Simulation summary

amorphous InGaZnO$_{4}$ generated with a cooling rate of 3 K/ps, O atom (neighbours Ga at 1.88 Å (which has 4 O), Ga at 1.94 Å (4 O), Zn at 2.18 Å (4 O), In at 2.31 Å (5 O); 2.68 Å from the defect) at an O vacancy (charge +2; the missing O was bonded to 1 In, 2 Ga and 1 Zn; nearest metals In at 2.2 Å, Zn at 2.4 Å, Ga at 2.5 Å, Ga at 2.8 Å and In at 3.1 Å), 1 eV broadening, energy scale calibrated to ZnO's measured peak by LAK with a full core hole on r2SCAN geometries (remark: not checked against measurements; a learned potential made the glass) => peak cross-section of the O K-edge absorption (1st of 3 peaks) 1.18 Mb, peak cross-section of the O K-edge absorption (2nd of 3 peaks) 0.73 Mb, peak cross-section of the O K-edge absorption (3rd of 3 peaks) 0.39 Mb